DFT results

At the harmonic transition-state theory on RPBE//rev-vdW-DF2 level, the surface reaction CH$_{3}$CH$_{2}$OH(ads) → CH$_{3}$CH$_{2}$O(ads) + H(ads) on Ru(0001) precovered with 1.9 ethylcyclopentadienyl groups per nm² (slab cell with a surface area of 1.59 nm²) (remark: the reactant is unbound in this method, so this means little) shows a log10 k$_{fwd}$ (s⁻¹) at 200 °C of 10.5, a log10 k$_{fwd}$ (s⁻¹) at 300 °C of 11.0 and a log10 k$_{fwd}$ (s⁻¹) at 400 °C of 11.4. According to harmonic transition-state theory on r²SCAN+rVV10//rev-vdW-DF2, the elementary step Ir(CH$_{2}$CHCH$_{2}$)$_{3}$* + * → Ir(CH$_{2}$CHCH$_{2}$)$_{2}$(CH$_{2}$CCH$_{2}$)* + H* on Ir(211) (remark: the same calculation in rev-vdW-DF2 missed its lab check on barriers) has a log10 k$_{fwd}$ (s⁻¹) at 200 °C of 1.9, a log10 k$_{fwd}$ (s⁻¹) at 300 °C of 3.8, a log10 k$_{fwd}$ (s⁻¹) at 400 °C of 5.1, a log10(k$_{rev}$/s⁻¹) at 300 °C, per site at unit coverages of -5.1 and a reactive sticking coefficient at 300 °C (log10) of 0.0. At the harmonic transition-state theory on r²SCAN+rVV10//rev-vdW-DF2 level, on Mo(110), the step Mo(cyclo-C(CH$_{2}$)CHCHCHCHCH)(a) → Mo(a) + cyclo-C(CH$_{2}$)CHCHCHCHCH(a) (remark: the same calculation in rev-vdW-DF2 missed its lab check on barriers) shows a log10 k$_{fwd}$ (s⁻¹) at 200 °C of 5.8, a log10 k$_{fwd}$ (s⁻¹) at 300 °C of 7.0, a log10 k$_{fwd}$ (s⁻¹) at 400 °C of 7.9 and a log10(k$_{rev}$/s⁻¹) at 300 °C, per site at unit coverages of 6.2. According to harmonic transition-state theory on r²SCAN+rVV10//rev-vdW-DF2, CH$_{3}$C(CH$_{2}$)NC(CH$_{3}$)NC(CH$_{2}$)CH$_{2}$* + O* -> CH$_{3}$C(CH)NC(CH$_{3}$)NC(CH$_{2}$)CH$_{2}$* + OH* on Cu (111) (remark: the same calculation in rev-vdW-DF2 missed its lab check on barriers) has a log10 of the forward reaction rate per site in s⁻¹ at unit coverages and 200 °C of 5.7, a log10 of the forward reaction rate per site in s⁻¹ at unit coverages and 300 °C of 6.9, a log10 of the forward reaction rate per site in s⁻¹ at unit coverages and 400 °C of 7.8 and a log10(k$_{rev}$/s⁻¹) at 300 °C, per site at unit coverages of 4.8. According to harmonic transition-state theory on rev-vdW-DF2, the surface reaction cyclo[CCH(O)CH$_{2}$CH$_{2}$CCHCH$_{2}$CH$_{2}$](ads) → cyclo[CCH(O)CH$_{2}$CH$_{2}$CCHCH$_{2}$CH](ads) + H(ads) on Rh(111) (remark: this method missed its lab check on barriers) has a log10 k$_{fwd}$ (s⁻¹) at 200 °C of 11.3, a log10 k$_{fwd}$ (s⁻¹) at 300 °C of 11.6, a log10 k$_{fwd}$ (s⁻¹) at 400 °C of 11.9 and a log10(k$_{rev}$/s⁻¹) at 300 °C, per site at unit coverages of 7.0. According to harmonic transition-state theory on rev-vdW-DF2, the reaction C6H6* → cyclo[CCHCHCHCHCH]* + H* on Si-terminated tetragonal MoSi2(112) (remark: this method missed its lab check on barriers) has a log10 k$_{fwd}$ (s⁻¹) at 200 °C of 2.1, a log10 k$_{fwd}$ (s⁻¹) at 300 °C of 4.3, a log10 k$_{fwd}$ (s⁻¹) at 400 °C of 5.8, a log10(k$_{rev}$/s⁻¹) at 300 °C, per site at unit coverages of -0.5 and a reactive sticking coefficient at 300 °C (log10) of -5.6. At the harmonic transition-state theory on RPBE//rev-vdW-DF2 level, the dissociation step Mo(NH)(OH)(ad) → Mo(NH)(ad) + OH(ad) on β-Mo$_{2}$N(001) with mixed Mo/N termination (remark: the program warned about an electronic state) shows a log10 k$_{fwd}$ (s⁻¹) at 200 °C of -2.7, a log10 k$_{fwd}$ (s⁻¹) at 300 °C of 0.1, a log10 k$_{fwd}$ (s⁻¹) at 400 °C of 2.0 and a log10(k$_{rev}$/s⁻¹) at 300 °C, per site at unit coverages of 11.8. According to harmonic transition-state theory on rev-vdW-DF2, the reaction W((CH3)3CN)2(N(CH3)2)2* → W((CH3)3CN)2(N(CH3)2)* + N(CH3)2* on W(110) (remark: this method missed its lab check on barriers) has a log10 k$_{fwd}$ (s⁻¹) at 200 °C of 12.0, a log10 k$_{fwd}$ (s⁻¹) at 300 °C of 12.3, a log10 k$_{fwd}$ (s⁻¹) at 400 °C of 12.6, a log10(k$_{rev}$/s⁻¹) at 300 °C, per site at unit coverages of 2.4 and a reactive sticking coefficient at 300 °C (log10) of 0.0.